First-principles data

clean α-Al2O3(0001) surface, Br atom (bonded to Ti) of intact adsorbed TiBr4, coverage 0.73 × 10¹⁴ cm⁻² | r2SCAN+rVV10 (remark: partly dissociated, with a bond stretched by over 18%) | Br–Ti bond length: 2.46 Å | height along the surface normal, measured from the adsorbate-free slab's topmost heavy atom: 2.7 Å